According to LAK with a full core hole on r2SCAN geometries, an O atom (neighbours Ga at 1.86 Å (which has 5 O), Ga at 1.87 Å (3 O), Zn at 1.95 Å (5 O); 3.23 Å from the defect) at an O vacancy (charge 0; the missing O was bonded to 1 In, 2 Ga and 1 Zn; nearest metals Ga at 1.5 Å, Zn at 1.7 Å, Ga at 2.4 Å, In at 2.5 Å and In at 3.5 Å) in a-InGaZnO₄ obtained at a quenching rate of 270 K ps⁻¹ (1 eV broadening, energy scale calibrated to ZnO's measured peak) (remark: not checked against measurements; a learned potential made the glass) has an oxygen K-edge photoabsorption cross section at peak 1 of 3 of 1.19 Mb, an O K-edge absorption cross section at the 2nd of 3 peaks of 0.54 Mb and a σ_abs at the 3rd of 3 O K-edge peaks of 0.50 Mb.